H1 O2 Rh1 (Pmn2_1), at T = 300 K by DFT (r2SCAN) => lattice thermal conductivity 110 W/(m K), isotopically pure lattice thermal conductivity 110 W/(m K), lattice thermal conductivity in 100 nm grains 43 W/(m K), lattice thermal diffusivity 40 mm²/s, isochoric heat capacity 2.71 MJ/(m³ K), heat capacity weighted anharmonic linewidth percent of frequency 0.26
walstromite (BaCa2Si3O9), at T = 300 K by DFT (r2SCAN) => lattice thermal conductivity (a) 2.7 W/(m K), lattice thermal conductivity (b) 2.3 W/(m K), lattice thermal conductivity (c) 2.2 W/(m K)